Computed values

Task: estimate the transition-state theory on rev-vdW-DF2//r²SCAN+rVV10 (no better than guessing on published processes) result for the initial uptake of Hf(NO3)4 after the inhibitor (dimethylamino)trimethylsilane (100 Pa; a layer with a one-molecule gap in each cell wherever it stays) on clean copper (111) versus OH-terminated amorphous SiO<sub>2</sub> (4.1 OH/nm²) (gas-phase precursor at a pressure of 10 Pa) (remark: this method missed its lab check on sticking probabilities; first steps on ideal surfaces, not a film's selectivity; one patch of a glass that a learned potential made; the slab has a lower form; this approach missed its lab check on selectivity; uptake on Cu(111) may be too high; uptake on SiO2 may be too high).
Answer: base-10 logarithm of the uptake rate on Cu(111) relative to SiO<sub>2</sub> at 150 °C 4.7 and base-10 logarithm of the uptake rate on Cu(111) relative to SiO<sub>2</sub> at 250 °C 4.1